Calculated properties

Crystal & Space group & Case & Functional & Remark & Result \\
\hline
N$_{2}$H$_{4}$* → 2 NH$_{2}$* over molybdenum(110) bearing 2.3 (EtCp) per nm² & - & periodic surface cell of 1.75 square nanometres & harmonic transition-state theory on RPBE//rev-vdW-DF2 & any barrier to entering the layer is left out & log10 of the reaction probability per collision from the gas (300 °C, if the layer doesn't block it) -10.6 \\
the reaction CH3C(C)C(C)CH3* → 2 CH3CC* on Ru/Si-terminated CsCl-type RuSi(110) precovered with 14.4 Si per nm² & - & 0.97 nm² cell & harmonic transition-state theory on RPBE//rev-vdW-DF2 & the surface itself rearranges; the barrier may be too low, as DFT didn't follow the whole path & log10 of the backward rate constant in s⁻¹ (300 °C, per site at unit coverages) 4.7 \\
Pd_6 on clean rutile TiO$_{2}$(110) & - & most stable configuration found, no reaction with the surface & HSE06+D3(BJ)//r2SCAN+rVV10 & the same calculation in r2SCAN+rVV10 missed its lab check; depends on the slab's thickness & binding energy per atom against isolated adatoms (positive if bound) 0.73 eV; binding energy per atom against free atoms (positive if bound) 2.34 eV; energy to split into adsorbed clusters of 4 and 2 atoms 1.50 eV \\
rutile magnesium fluoride & P4$_{2}$/mnm, No. 136 & interstitial platinum atom & DD-RSH-CAM & a lower state may be missing; this method missed its lab check on levels & zero phonon line (hole capture at charge +1) 7.24 eV; relaxation energy (hole capture at charge +1) 2.86 eV; mean phonon energy (hole capture at charge +1) 51 meV; lower bound on the Huang Rhys factor (hole capture at charge +1) 56.3; classical barrier to nonradiative capture (hole capture at charge +1) 1.68 eV; emission peak if radiative (hole capture at charge +1) 4.38 eV \\
amorphous In-Ga oxide (In:Ga = 2:1) & - & O atom (bonded to 3 In and 1 Ga; 3.95 Å from the defect) at interstitial H (charge -1; as a hydroxyl; nearest metals Ga at 2.5 Å, In at 2.6 Å, In at 2.7 Å, Ga at 2.8 Å and In at 3.5 Å) & DFT-r2SCAN & such values missed their lab check; a learned potential made the glass; it may ionize in a larger cell; metals trap two of the electrons, and in HSE06 such forms are almost never as stable as charge +1 & quadrupole coupling C_Q of ¹⁷O 2.25 MHz; field-gradient asymmetry η 0.42 \\
(0001) face of beta-Si$_{3}$N$_{4}$ bearing 6.0 OH and 6.0 NH species per square nanometre & - & C atom (in C2H5Zn; bonded to 2 H, C and Zn) of the adsorbed product of the step O-H* + ZnEt2 → O-ZnEt* + C2H6, surface concentration Γ = 0.67 nm⁻² & r2SCAN ΔSCF on r2SCAN+rVV10 geometries & not checked against measurements; the surface is metastable, as it has a lower form; the product may have lower forms & core-level C 1s binding-energy shift (relative to C bonded to 2 H, C and Zn in gaseous ZnEt2) 0.20 eV; initial-state part of the C 1s shift (relative to C bonded to 2 H, C and Zn in gaseous ZnEt2) 1.07 eV; final-state (screening) part of the C 1s shift (relative to C bonded to 2 H, C and Zn in gaseous ZnEt2) -0.87 eV \\
4H-silicon carbide & P6$_{3}$mc, No. 186 & beryllium substitutional on silicon neighboring a magnesium substitutional on silicon, hh configuration (hexagonal Si site + hexagonal Si site), total magnetic moment 1 μB for q = -1 and 0 μB for q = -2, metastable configuration for q = -2 & DFT-r2SCAN & the spin is unsure; such values missed their lab check & relaxation energy (charge -1, from the geometry of charge -2) 0.21 eV; Huang Rhys factor (charge -1, from the geometry of charge -2) 2.9; effective phonon energy (charge -1, along the -1/-2 configuration coordinate) 55 meV; relaxation energy (charge -2, from the geometry of charge -1) 0.29 eV; Huang Rhys factor (charge -2, from the geometry of charge -1) 3.8; effective phonon energy (charge -2, along the -1/-2 configuration coordinate) 65 meV \\
bare α-quartz SiO2(0001), closed by siloxane bridges & - & etch step (*O)2SiF2 + HF(g) → (*O)SiF3 + *OH (HF breaking the Si-O back bond; once the site has reacted with 2 HF), 1.44 nm² cell & HSE06-D3(BJ)//r2SCAN+rVV10 & r2SCAN+rVV10 missed its lab check on barriers & activation barrier (from the adsorbed state) 0.93 eV; transition-state energy (relative to the separated reactants) 0.70 eV; reverse barrier 0.94 eV \\
gas-phase protolysis MoH2Cp2 + HBr → MoHCp2Br + H2 & - & - & transition-state theory with Eckart tunneling on r2SCAN-D4//ωB97X-D3(BJ) & the same calculation in ωB97M-V missed its lab check on rates & log10 of the rate constant in cm³ molecule⁻¹ s⁻¹ (100 °C, high-pressure limit) -23.8; log10 of the rate constant in cm³ molecule⁻¹ s⁻¹ (200 °C, high-pressure limit) -21.5; log10 of the rate constant in cm³ molecule⁻¹ s⁻¹ (300 °C, high-pressure limit) -19.9; log10 of the rate constant in cm³ molecule⁻¹ s⁻¹ (400 °C, high-pressure limit) -18.8 \\
ScAl7N8 & Cm & Ce on Sc's site, an ordered alloy & DFT-r2SCAN & the spin is unsure & unpaired electrons (charge +1) 0.0; unpaired electrons (charge 0) 1; unpaired electrons (charge -1) 2; local moment on the Ce atom (charge 0, in its PAW sphere) 0.83 μB; local moment on the Ce atom (charge -1, in its PAW sphere) 1.20 μB \\
Langmuir–Hinshelwood step CH$_{3}$CH$_{2}$OH* + F* → CH$_{3}$CH$_{2}$O* + HF* on the (0001) surface of Ru precovered with 11.8 F per nm² & - & periodic surface cell of 1.02 square nanometres & optB88-vdW//rev-vdW-DF2 & the same calculation in rev-vdW-DF2 missed its lab check on clean surfaces' barriers & activation barrier from the separately adsorbed reactants 1.23 eV \\
Zn2SnO4 (P4122) with Sb on 3.12% of the Zn sites (7.7×10²⁰ cm⁻³) & - & periodic array of neutral dopants, site beside 4 O, at the undoped r2SCAN lattice, site symmetry 2, no spin-orbit coupling & TASK on r2SCAN geometries & not checked against measurements & computed band gap of the undoped host 2.894 eV \\
monoclinic HfO2 & P21/c & Ca on Hf's site next to Ta on Hf's site, charge 0, spin 1/2, about C1 symmetry, nucleus: O with 2 Hf at 2.04 to 2.11 Å, 1 O at 2.12 Å and 1 Ca at 2.35 Å, with the most spin & DFT-HSE06 & this charge is never the stable one & net p spin on the atom (in its PAW sphere) 0.511 electrons \\
amorphous In-Ga-Zn oxide (In:Ga:Zn = 3:1:1) & - & H atom (neighbours Zn at 1.61 Å (which has 3 O), In at 1.86 Å (4 O); nearest O at 2.13 and 2.73 Å) at interstitial H (charge -1; as H on metal; nearest metals Zn at 1.6 Å, In at 1.9 Å, In at 3.0 Å, In at 3.4 Å and In at 3.5 Å) & HSE06 on r2SCAN geometries & such values missed their lab check, which had only other elements; a learned potential made the glass; usually not the lowest form at this charge & quadrupole coupling C_Q of ²H 0.074 MHz; field-gradient asymmetry η 0.37 \\
O-vacancy defect near the interface between SiO$_{2}$ and GaN(1$\bar{1}$00) & - & SiO$_{2}$ (amorphous), 4.5 Å in from interface 1, site with silicon coordination 2, μ$_{e}$ at the GaN valence band top, energy referred to O$_{2}$ molecules & DFT-r2SCAN & one site in one model; not converged with the cell's size; not checked against measurements & formation energy (charge +2) 4.78 eV \\
reaction Ni(CH3N(CH3)CH2C(CH3)O)(dmap)* → Ni(dmap)* + CH3N(CH3)CH2C(CH3)O* on Al-terminated NiAl(100) & - & dmap: 1-dimethylamino-2-propoxide & harmonic transition-state theory on RPBE//rev-vdW-DF2 & an earlier saddle may be higher & log10 of the backward rate constant in s⁻¹ (300 °C, per site at unit coverages) -4.2 \\
rocksalt magnesium oxide & - & native oxygen interstitial, spin-polarized, total moment 1 μB at charge state -1 and 0 μB at charge state -2 & DFT-r2SCAN & one charge is never the lowest (negative U); such values missed their lab check & relaxation energy (charge -1, from the geometry of charge -2) 2.10 eV; relaxation energy (charge -2, from the geometry of charge -1) 2.56 eV \\
a bilayer of GaSe-type GaInTe2 (Te-In-Ga-Te from the bottom) on GaSe-type GaInTe2 (Te-Ga-In-Te from the bottom) in AbbA BccB stacking & - & sites lettered from the bottom, anions in capitals & DFT (LDA) & not checked against measurements & computed band gap 0.8 eV \\
product complex for the gas-phase ligand-exchange reaction MoO(CH$_{3}$)$_{2}$Cl$_{2}$ + Al(CH$_{3}$)$_{3}$ → MoO(CH$_{3}$)$_{3}$Cl + Al(CH$_{3}$)$_{2}$Cl & - & singlet spin state & ωB97X-V & - & O-Al distance (additional bond between the two reactants) 1.93 Å; O-Al Mayer bond order (additional bond between the two reactants) 0.51; total Hirshfeld charge on the first reactant's atoms -0.01 e \\
wurtzite gallium nitride & P6$_{3}$mc, No. 186 & arsenic substitutional on nitrogen neighboring a native nitrogen interstitial, spin-polarized, total moment 1 μB at charge state +2 and 0 μB at charge state +1 & HSE06 + one-dimensional multiphonon theory & it has rearranged away from the named sites; one charge is never the lowest (negative U); the pair isn't bound at some charges; other routes probably dominate; depends on where the coupling is taken; such values missed their lab check badly, and real capture can be far faster & direct multiphonon capture cross-section at 300 K (electron capture at charge +2) 2.6e-20 cm²; direct multiphonon capture cross-section at 150 K (electron capture at charge +2) 3.4e-21 cm²; direct multiphonon capture cross-section at 450 K (electron capture at charge +2) 2.2e-19 cm²; direct multiphonon capture coefficient at 300 K (electron capture at charge +2) 6.7e-13 cm³/s; activation energy of the capture cross-section near 300 K (electron capture at charge +2) 0.12 eV \\
unsupported 8-cation-layer (101) slab cleaved from ferroelectric o-Hf$_{0.5}$Zr$_{0.5}$O$_{2}$ (Pca21) & - & polar axis along c, alternating Hf and Zr planes, clean surfaces & HSE06 on r2SCAN+rVV10 geometries & not checked against measurements; it may have no barrier to the lower form; only metastable & vacuum level at the polarization's positive face minus that at its negative face -2.26 eV \\
bulk AlN (P63mc) in which antimony occupies 2.78% of the nitrogen positions (impurity density 1.3×10²¹ cm⁻³) & - & periodic dopants in charge state q = 0, undoped lattice parameters from r2SCAN, w/o SOC & DFT-r2SCAN & the same calculation in HSE06 missed its lab check; other states lie between the host-like edges & computed change in the band gap on doping (between the host-like band edges) 0.081 eV \\
nitrogen on the oxygen site with added hydrogen near the interface of a-Al$_{2}$O$_{3}$ on a-InGaZnO$_{4}$ & - & 0.6 Å into the a-InGaZnO$_{4}$ from interface 2 & DFT-HSE06 & one site in one model; includes a wider rearrangement of the stack; an unsure charge correction; its depth differs with its charge; the passivant doesn't stay bonded at the defect; not checked against measurements & passivation reaction energy (negative if exothermic) exchanging atoms with H2 molecules (Fermi level at mid-gap of amorphous InGaZnO4) -1.52 eV \\
the aqueous reaction H2O2 + H12OSi6 (SMILES O[SiH]1[SiH2][SiH2][SiH2][SiH2][SiH2]1) → H2O + H12O2Si6 (SMILES O[SiH]1O[SiH2][SiH2][SiH2][SiH2][SiH2]1) & - & undissociated molecules at 1 mol/L in pure water, no explicit solvent & r2SCAN-D4/SMD//B3LYP-D4 & checked against only a few measurements & Gibbs energy of reaction at 25 °C -502.9 kJ/mol \\
niobium diffusion in the Cu lattice & - & - & RPBE & the same calculation in r2SCAN missed its lab check & migration barrier of the pair of substitutional Nb and a vacancy on Cu sites 0.63 eV \\
ZnTe & F-43m & P on Zn's site, charge +1, no free-carrier scattering & HSE06 (partly with r2SCAN force constants) + T-matrix and Boltzmann transport & the same calculation in r2SCAN missed its lab check on dopants that give free carriers; the defect's scattering is probably a little low; from a small supercell, whose images affect the defect strongly & lattice thermal conductivity at 300 K (1e17 defects/cm³) 17.6 W/(m K); lattice thermal conductivity at 300 K (1e18 defects/cm³) 15.7 W/(m K); lattice thermal conductivity at 300 K (1e19 defects/cm³) 11.4 W/(m K); lattice thermal conductivity at 300 K (1e20 defects/cm³) 6.20 W/(m K); lattice thermal conductivity at 300 K (1e21 defects/cm³) 2.17 W/(m K) \\
H$_{3}$PO$_{4}$-assisted hydrolysis of the Si-O bond of Si(CH$_{2}$OH)(OH)$_{2}$-OSiH$_{3}$ in water (cluster model of a low-k film or silane monolayer) & - & plus 3 explicit H2O, etchant conc. 1 M, proceeding associatively & ωB97M-V/SMD//B3LYP-D4 & this method missed its lab check & electronic energy of the reactant complex relative to the separated reactants -60.6 kJ/mol; electronic energy of the intermediate relative to the separated reactants (adduct) -4.7 kJ/mol; electronic energy of the second transition state relative to the separated reactants (Si-O breaks and H transfer) 11.2 kJ/mol; electronic energy of the product complex relative to the separated reactants -41.1 kJ/mol \\
rhombohedral barium titanate & - & interstitial molybdenum atom, μ$_{i}$ = μ$_{i}$(pure element) for every species & DFT-HSE06 & a lower state may be missing; an unsure finite-size correction; the guest may have taken a host atom's site; a hybrid suits this metal reservoir poorly; not checked against measurements & formation energy with Fermi level in mid gap 3.06 eV; most stable charge with Fermi level in mid gap 6 e; formation energy with Fermi level at valence band top (charge +6) -9.42 eV \\
amorphous InGaZnO$_{4}$ & - & O atom (bonded to 3 Ga; 3.43 Å from the defect) at interstitial H (charge -1; as H on metal; nearest metals Zn at 1.6 Å, In at 1.9 Å, Zn at 2.5 Å, Ga at 3.5 Å and Ga at 3.5 Å) & DFT-r2SCAN & such values missed their lab check; a learned potential made the glass; usually not the lowest form at this charge & quadrupole coupling C_Q of ¹⁷O 3.80 MHz; field-gradient asymmetry η 0.07 \\
tungsten diselenide (WSe$_{2}$) & - & struck Se lattice atom, 2H phase, W coordination 3, 150 atoms, 0 K, r2SCAN+rVV10 a and c, recoil ~3° from the direction opposite one bond, 98° from the nearest bond, polar angle 133° from c, impact parameter 2.3 Å relative to the Se atom 3.0 Å ahead, one trajectory, recoil energy 10.9 eV & r2SCAN molecular dynamics & - & number of vacant Se sites left 1; number of vacant W sites left 0.00; number of atoms left out of place (interstitial, shifted or on another element's site) 1; number of atoms that took a like atom's site 0.00; final distance of the struck atom from its site 6.4 Å \\
gas-phase dissociative electron attachment e⁻ + SbCl3(SMe2) → SbCl2(SMe2)⁻ (as loosely held pieces) + Cl & - & - & B2GP-PLYP-D3(BJ)//ωB97X-D3(BJ) & not checked against measurements; a ground state's spin is unsure & thermochemical threshold energy at 0 K 1.61 eV \\
reaction Rh(acac)(cod)* → Rh(acac)* + cod* on Rh(111) precovered with 11.4 Al per nm² & - & 1.57 nm² cell, acac: acetylacetonate, cod: 1,5-cyclooctadiene & harmonic transition-state theory on r2SCAN+rVV10//rev-vdW-DF2 & the same calculation in rev-vdW-DF2 missed its lab check on clean surfaces' barriers; the layer has a lower arrangement that the search missed; the barrier may be far too high, as the path may not begin at the reactant's lowest pose; the saddle has no imaginary mode on a rigid slab; the surface itself rearranges; the search may have missed a lower arrangement of the layer; the slab's lower magnetic state isn't used; may be too fast, as any rise to the separated fragments isn't counted & log10 of the reaction probability per collision from the gas (300 °C) 0.0 \\